Computed values

Mo(CH2CHCH2)(CO)* → Mo(CO)* + CH2CHCH2* on Mo(111) / harmonic transition-state theory on rev-vdW-DF2 (remark: this method missed its lab check on barriers; the saddle has no imaginary mode on a rigid slab; DFT didn't follow the whole path) / log10 of the forward rate constant in s⁻¹ (200 °C) 6.5 / log10 of the forward rate constant in s⁻¹ (300 °C) 7.7 / log10 of the forward rate constant in s⁻¹ (400 °C) 8.5 / log10 of the backward rate constant in s⁻¹ (300 °C, per site at unit coverages) 10.5